Calculated properties

CuAuIn2S4 (Fmm2) by r2SCAN → largest shear thickness coupling k2 3.7 %, largest clamped film e31f 0.26 C/m², largest harvesting figure 0.66 GPa
BaAg2SnSe2S2 (C2) by r2SCAN+rVV10 and r2SCAN → largest shear thickness coupling k2 2.2 %, largest clamped film e31f 0.25 C/m², largest harvesting figure 0.61 GPa
MnInAlF6 (P312) by r2SCAN+U and HSE06 → largest shear thickness coupling k2 14.3 %, largest clamped film e31f 0.69 C/m², largest harvesting figure 5.8 GPa
Bi12CoO20 sillenite by r2SCAN+U and HSE06 → largest shear thickness coupling k2 13.7 %, largest clamped film e31f 1.72 C/m², largest harvesting figure 6.9 GPa
lanthanum magnesium tin sulfide La6MgSn2S14 (P3) by r2SCAN → largest shear thickness coupling k2 14.7 %, largest clamped film e31f 1.34 C/m², largest harvesting figure 8.1 GPa
sodium bismuth oxide Na3BiO3 (I-43m) by r2SCAN → largest shear thickness coupling k2 0.0 %, largest clamped film e31f 0.02 C/m², largest harvesting figure 0.01 GPa
defect chalcopyrite HgIn2Te4 (I-4) by r2SCAN+rVV10 and r2SCAN → largest shear thickness coupling k2 1.8 %, largest clamped film e31f 0.23 C/m², largest harvesting figure 0.43 GPa
YInSe3 (R3m) by r2SCAN+rVV10 and r2SCAN → largest shear thickness coupling k2 5.5 %, largest clamped film e31f 0.24 C/m², largest harvesting figure 0.55 GPa